{"formula": "ZrSe", "sg": "P6_3mc, hexagonal", "xc": "RPA@r2SCAN", "remark": "doubtful: it includes the strain energy of another functional's geometry", "energy relative to the P-6m2 structure [meV/atom]": 619.8}
{"formula": "ordered Zr0.5Ti0.5N", "sg": "P4/mmm, tetragonal", "xc": "RPA@r2SCAN", "energy relative to the P-6m2 structure [meV/atom]": -80.89}
{"formula": "HfTe", "sg": "P6_3mc, hexagonal", "xc": "optB88-vdW", "energy relative to the P-6m2 structure [meV/atom]": 445.6}
{"formula": "HfS", "sg": "F-43m, cubic", "xc": "MACE-MPA-0 (machine-learned potential)", "energy relative to the P-6m2 structure [meV/atom]": 576.4}